First-principles data

1. intermetallic La6InSn2 (space group P-62m), (10-10) surface plane, d_slab = 22.6 Å: HSE06 calculated band-gap energy 0.00 eV
2. intermetallic ZrCu2In, (110)-oriented film, thickness of about 9 Å, with substitution of the outermost Cu by Ag: r²SCAN calculated band-gap energy 0.00 eV
3. NbW2 (space group Cmmm), (100) surface, 4.8 Å film: HSE06 calculated band-gap energy 0.00 eV
4. Ta2Al3 (space group Fdd2): r2SCAN+SOC calculated band-gap energy 0.00 eV
5. Fe4Al3Si (space group P4/mmm): r²SCAN calculated band-gap energy 0.00 eV
6. sodium lithium iodide Na4LiI5 (space group Immm), (100) surface plane, d_slab = 8.9 Å: HSE06 calculated band-gap energy 4.30 eV
7. intermetallic V2W5 (space group C2/m): HSE06 calculated band-gap energy 0.00 eV
8. GaSiO3 (space group P-31m), (10-11) surface plane, d_slab = 10.1 Å: MS-B86bl calculated band-gap energy 3.55 eV